With GGA-PBEsol, we obtain for Ba2Co3IrAs4 [C222] (remark: doubtful: it relaxed to a cell whose proportions differ from the given one's by over 8%) a bulk modulus K of 85 GPa.

Calculations on In$_2$CS [I$\bar{4}$2d] with PET-OMat-S+D3(BJ) (machine-learned potential) (remark: without LO-TO splitting) yield a highest optical phonon frequency at Γ of 609 cm⁻¹.

With vdW-DF-cx, we obtain for Pb$_2$SrO$_2$Cl$_2$ [C2/m] a G$_{Hill}$ of 12.93 GPa, a modulus of elasticity (Hill average) of 33.38 GPa and an isotropic Poisson ratio (VRH) of 0.291.

With GGA-PBEsol, we obtain for Pb$_3$NbTi$_2$Mg$_6$ [C2/m] a frequency of the lowest Γ-point optical mode (negative values denote imaginary frequencies) of 70.97 cm⁻¹.

Calculations on ordered Mg$_2$Sn$_{0.5}$Si$_{0.5}$O$_4$ [F$\bar{4}$3m] with r²SCAN yield an E$_{form}$ of -2.7 eV/atom.

With HSE, we obtain for Ir$_2$VTa [I$\bar{4}$m2] (constrained to the TaCoIr$_2$ lattice) a frequency of the lowest Γ-point optical mode (negative values denote imaginary frequencies) of 138.1 cm⁻¹.

With HSE, we obtain for Al$_2$MnTe$_4$ [I$\bar{4}$2m] a theoretical band gap E$_g$ of 2.0 eV.

With HSE03, we obtain for InY$_2$N [P6$_3$/mmc] an electronic DOS in a window of about ±0.2 eV centered on the Fermi energy of 0.476 states/eV per atom.

With r²SCAN, we obtain for Pb$_2$Ge$_3$S$_2$Se$_3$ [R3m] (at a pressure of 0.5 GPa) a frequency of the lowest Γ-point optical mode (negative values denote imaginary frequencies) of -26.48 cm⁻¹.

Calculations on ordered Bi$_2$Se$_{1.5}$S$_{0.5}$Te [Pm] with rVV10 yield an E$_{form}$ of -0.3 eV/atom.

With GGA-PBEsol, we obtain for RuOsSrO$_6$ [P312] an atomic volume of 14 Å³ per atom.

Calculations on PdSrTe [I4$_1$md] with N12 yield an E$_{form}$ of -1.0 eV/atom.

With r2SCAN+D3(BJ)-ATM, we obtain for ordered Mg$_{0.25}$Zn$_{0.75}$Te [Pm] a frequency of the lowest Γ-point optical mode (negative values denote imaginary frequencies) of 40.10 cm⁻¹, a ⟨ε$_∞$⟩ of 6.921 and a zero-frequency electronic refractive index (directional average) of 2.631.

Calculations on Bi$_3$AuNi [P2$_1$/m] with HSE yield a Θ$_D$ (elastic) of 131.1 K.

Calculations on Al7As5Sb2 [R3m] with GGA-PBEsol yield a theoretical band gap E$_g$ of 0.4 eV.

Calculations on Rh$_3$Cu$_2$LiS$_6$ [R$\bar{3}$] with PET-OMat-S (machine-learned potential) (remark: doubtful: the cell and its end members may not have kept one structure) yield a LiRhS$_2$–CuRhS$_2$ mixing energy (P$\bar{3}$m1 endmembers as reference) of 0.391 meV/atom.